Computed values

wurtzite AlN, zirconium–magnesium complex (Zr_Al–Mg_Al), charge +1, spin 1/2, about Cs symmetry, nucleus: Al with 4 N at 1.87 to 1.91 Å, 1.91 Å from the atom with the most spin / DD-PBE0 on HSE06 geometries (remark: the isotropic part lacks core polarization) / ²⁷Al isotropic hyperfine coupling constant: -26.1 MHz / ²⁷Al anisotropic hyperfine constant b (A∥ = a + 2b): 1.04 MHz
alpha-Al₂O₃, calcium-on-aluminum substitution, charge +2, spin 3/2, about C3 symmetry, nucleus: Al with 6 O at 1.80 to 2.13 Å, 2.13 Å from the atom with the most spin, mean of 3 alike / PBEsol on HSE06 geometries (remark: the ground state is unsure; the isotropic part lacks core polarization) / ²⁷Al isotropic hyperfine coupling constant: -5.03 MHz / ²⁷Al anisotropic hyperfine constant b (A∥ = a + 2b): 0.09 MHz
4H-SiC, chlorine–aluminum complex (Cl_C–Al_Si), 4H polytype, charge +1, spin 1/2, on the hexagonal site of C and the hexagonal site of Si, about Cs symmetry, nucleus: Al with 3 C at 1.91 Å and 1 Cl at 2.30 Å, part of the defect, 3.88 Å from the atom with the most spin / PBEsol on HSE06 geometries (remark: the isotropic part lacks core polarization) / ²⁷Al isotropic hyperfine coupling constant: 1.51 MHz / ²⁷Al anisotropic hyperfine constant b (A∥ = a + 2b): 0.10 MHz
beta-Ga₂O₃, lithium–aluminum complex (Li_Ga–Al_Ga), charge +1, spin 3/2, on the Ga site with 4 O at a mean 1.84 Å and the Ga site with 6 O at a mean 2.00 Å, about C1 symmetry, nucleus: Al with 6 O at 1.87 to 2.02 Å, part of the defect, 1.94 Å from the atom with the most spin / PBEsol on HSE06 geometries (remark: the ground state is unsure; the isotropic part lacks core polarization) / ²⁷Al isotropic hyperfine coupling constant: -7.36 MHz / ²⁷Al anisotropic hyperfine constant b (A∥ = a + 2b): 0.30 MHz
monoclinic ZrO₂, nitrogen–aluminum complex (N_O–Al_Zr), charge +1, spin 1/2, on the O site with 3 Zr at a mean 2.09 Å, about C1 symmetry, nucleus: Al with 4 O at 1.79 to 2.08 Å and 1 N at 1.93 Å, part of the defect, 1.93 Å from the atom with the most spin / PBEsol on HSE06 geometries (remark: this charge is never the stable one; the isotropic part lacks core polarization) / ²⁷Al isotropic hyperfine coupling constant: -25.9 MHz / ²⁷Al anisotropic hyperfine constant b (A∥ = a + 2b): 0.79 MHz
ordered Hf₀.₅Zr₀.₅O₂ (space group #7), tantalum–aluminum complex (Ta_Hf–Al_Zr), polar orthorhombic phase, Hf and Zr in alternate (001) planes, charge +1, spin 1/2, about C1 symmetry, nucleus: Al with 6 O at 1.92 to 1.98 Å, part of the defect, 1.96 Å from the atom with the most spin / DD-PBE0 on HSE06 geometries (remark: a lower, rearranged state exists; the isotropic part lacks core polarization) / ²⁷Al isotropic hyperfine coupling constant: -24.7 MHz / ²⁷Al anisotropic hyperfine constant b (A∥ = a + 2b): 0.95 MHz
cubic Y2O3 (space group Ia-3), Al on Y's site next to interstitial H, charge 0, spin 1/2, on the Y site with 6 O at a mean 2.28 Å, about C1 symmetry, nucleus: Al with 4 O at 1.85 to 1.89 Å, part of the defect, 4.0 Å from the atom with the most spin / HSE06 hybrid DFT (remark: this charge is never the stable one; the isotropic part lacks core polarization) / ²⁷Al isotropic hyperfine coupling constant: -0.56 MHz / ²⁷Al anisotropic hyperfine constant b (A∥ = a + 2b): 0.34 MHz